{"formula": "monoclinic hafnium oxide", "case": "magnesium–titanium complex (Mg_Hf–Ti_Hf), charge -1, spin 1/2, about C1 symmetry, nucleus: Ti with 7 O at 1.78 to 2.40 Å, part of the defect, 4.2 Å from the atom with the most spin", "xc": "DD-PBE0 on HSE06 geometries", "remark": "this charge is never the stable one", "atomic spin population (Voronoi partitioning) [electrons]": 0.000}